HfPt5Zn4 in No. 123 by r2SCAN meta-GGA => volume 14.9 Å³ per atom
La2IrZn2 in No. 12 by r2SCAN meta-GGA => plasma frequency 3.04 eV, rms Fermi velocity 3.54 ×10⁵ m/s, resistivity times mean free path 20.2 ×10⁻¹⁶ Ω m², lowest plasma frequency 2.57 eV, highest plasma frequency 3.37 eV, resistivity times mean free path along best axis 17.5 ×10⁻¹⁶ Ω m²
Ca2Cu3ZnGa4 in No. 115 by r2SCAN meta-GGA => formation energy -0.36 eV per atom
CuMg14NiO16 in No. 47 by r2SCAN+U shifted to the HSE06 gap => refractive index at 589 nm (along a) 2.09, refractive index at 589 nm (along b) 1.74, refractive index at 589 nm (along c) 1.78
SrCa2AuN in No. 123 by r2SCAN meta-GGA => permittivity at 633 nm (ε1) 0.74, permittivity at 633 nm (ε2) 3.1
Zr2ZnAs in No. 38 by r2SCAN meta-GGA => shear modulus 68.8 GPa, Young's modulus 175 GPa, Poisson ratio 0.27, density 7.20 g/cm³, hydrostatic bulk modulus 129 GPa, universal anisotropy index 0.90
CuZnSb2 in No. 38 by r2SCAN meta-GGA => calculated band gap with spin-orbit coupling 0.00 eV
CoFePaO6 in No. 102 by r2SCAN+U => electron effective mass 2.30 electron masses